With phonons alone in r2SCAN, at 300 K, we obtain for TmNiGe<sub>2</sub> (Cmcm) an electron mean free path λ at 300 K (r2SCAN) of 5.9 nm.
With r2SCAN+rVV10, we obtain for Hf<sub>2</sub>TiO<sub>6</sub> (P4<sub>2</sub>/mnm) a bulk modulus B<sub>0</sub> of 234 GPa.
With r2SCAN+U, we obtain for CaLa<sub>2</sub>Cu<sub>2</sub>O<sub>6</sub> (I4/mmm) a magnetization M of 0.00 μB per atom.
With r²SCAN, we obtain for Ag<sub>2</sub>ZnSiTeS<sub>3</sub> (Cm) a mean atomic volume of 22.7 Å³ per atom.